Calculated properties

Calculations on a substrate-free HfO2 film 2 cation layers thick, cut parallel to the (101) plane of the tetragonal P42/nmc crystal (orientation given for a 3.6 × 3.6 × 5.2 Å bulk cell, each surface carrying 4 adsorbed H2O per 45 Å²) with one-shot HSE06 on r2SCAN+rVV10 orbitals and geometries (remark: not checked against measurements) yield a polymorph energy of the bulk from which the slab was cut, measured from the monoclinic (P21/c) bulk of 155.5 meV per cation.

Calculations on pentakis(dimethylamido)tantalum adsorbed on a full inhibitor layer of acetic acid (bound by AcOH + OH* → C2H3O2* + H2O; 3.4 per nm²), less one molecule per cell, on amorphous SiO2 film surface with an areal OH density of 4.1/nm² (10 Pa gas pressure, 1.45 nm² cell) with transition-state theory on ωB97M-V//r2SCAN+rVV10 (remark: not checked against measurements; one patch of a glass that a learned potential made; the slab has a lower form; with estimated vibrations) yield a log10 θ_mol,eq (fractional, non-reactive) at 250 °C of -8.0.

With HSE06 on r2SCAN geometries, we obtain for an O atom (bonded to 3 Ga at 1.87 to 1.93 Å) in amorphous InGaZnO4 (defect-free, quenched sample 3) (remark: such values missed their lab check; a learned potential made the glass) an oxygen-17 quadrupolar coupling C_Q of 5.45 MHz.

Calculations on Mo(CO)6 adsorbed on a full inhibitor layer of butylamine (bound by BuNH2 → C4H11N*; 1.7 per nm²), less one molecule per cell, on a-Si3N4 with an areal density of 4.3 per nm² for NH2 and 4.3 per nm² for NH (lateral cell area: 1.16 nm²) with HSE06-D3(BJ)//r2SCAN+rVV10 (remark: not checked against measurements; one patch of a glass that a learned potential made; the slab has a lower form) yield a non-dissociative adsorption energy (negative if bound) of -0.70 eV.

Calculations on the gas-phase dissociative electron attachment e⁻ + TiMeCl2 → TiMeCl + Cl⁻ with CCSD(T)//ωB97X-D3(BJ) (remark: not checked against measurements) yield a thermodynamic threshold energy at 0 K of 1.38 eV.

Calculations on a freestanding (010)-oriented ZrO2 thin film 2 cation layers thick, cut from the ferroelectric orthorhombic Pca2_1 phase (c as the polar axis, uptake of 2 H2O per surface in a 27 Å² cell) with PBEsol on r2SCAN+rVV10 geometries (remark: not checked against measurements; sensitive to the arrangement of H) yield an absolute value of the vacuum-level discontinuity across the film of 0.00 eV.

With scalar-relativistic LDA, we obtain for the carbon–barium neutral-atom pair in isolation (lowest state found, E(AB) − E(A) − E(B)) (remark: not checked against measurements) an interaction potential at an internuclear distance of 0.45 Å of 933.0 eV, an interaction potential at an internuclear distance of 0.5 Å of 691.9 eV, an interaction potential at an internuclear distance of 0.6 Å of 396.1 eV, an interaction potential at an internuclear distance of 0.7 Å of 240.0 eV, an interaction potential at an internuclear distance of 0.8 Å of 151.4 eV and an interaction potential at an internuclear distance of 0.9 Å of 96.15 eV.

With r2SCAN, we obtain for an O atom (bonded to 4 In at 2.15 to 2.29 Å) in amorphous oxide with a metal composition of In:Ga:Zn = 10:1:1 (quenched sample no. 1, free of defects) (remark: such values missed their lab check; a learned potential made the glass) an oxygen-17 quadrupolar coupling C_Q of 1.17 MHz and a ηQ of 0.36.

With RPBE//rev-vdW-DF2, we obtain for adsorbed MoF5 on β-phase Mo2N(001) with a mixed Mo–N termination (remark: the same calculation in rev-vdW-DF2 missed its lab check) a binding energy to the surface (negative if bound) of -3.96 eV and a ΔEf (vs. Mo(s), HF(g), H2(g)) of -4.63 eV.

With transition-state theory on r2SCAN+rVV10 (no better than guessing on published processes), we obtain for the initial uptake of (cyclopentadienyl)tris(dimethylamido)hafnium after the inhibitor butanal (100 Pa; a full layer wherever it stays) on clean (0001) surface of ruthenium in comparison with amorphous HfO2 bearing 6.7 OH per square nanometer (gas-phase precursor at a pressure of 10 Pa) (remark: this method missed its lab check on sticking probabilities; first steps on ideal surfaces, not a film's selectivity; one patch of a glass that a learned potential made; this approach missed its lab check on selectivity; uptake on HfO2 is rough; uptake on Ru(0001) may be too high) a decadic logarithm of the uptake rate ratio r(Ru(0001))/r(HfO2) at 150 °C of -14.3, a decadic logarithm of the uptake rate ratio r(Ru(0001))/r(HfO2) at 250 °C of -13.6 and a decadic logarithm of the uptake rate ratio r(Ru(0001))/r(HfO2) at 350 °C of -13.1.

With rev-vdW-DF2, we obtain for an ordered monolayer of the thiol C12H26S (R-SH → RS* + ½ H2, R = dodecyl) on (111) face of bare gold (coverage 5.49 molecules nm⁻², 2 per surface cell) (remark: not checked against measurements; without the metal adatoms that real thiolates bind; without the herringbone reconstruction) an energy change per molecule on reaction of the gas with the uncoated surface (negative if energy is released) of -1.35 eV and a reaction energy per unit area relative to the uncoated surface and gas-phase molecules (negative = favorable) of -7.4 eV/nm².

With ωB97M-V/C-PCM//B3LYP-D4, we obtain for the aqueous Ge(OH)3-OSiH3 + H2SO4 reaction (Ge–O cleavage, SiGe oxide cluster model) (associative route in 1 M pre-associated etchant with 3 extra explicit solvent waters) (remark: this method missed its lab check) a relative Gibbs energy of intermediate 3 (adduct, 25 °C, separated reactants = 0) of 27.3 kJ/mol, a ΔG(TS4) vs. separated reactants (Ge–O cleavage, 25 °C) of 35.5 kJ/mol and a relative Gibbs energy of the post-reaction complex (25 °C, separated reactants as zero) of 38.7 kJ/mol.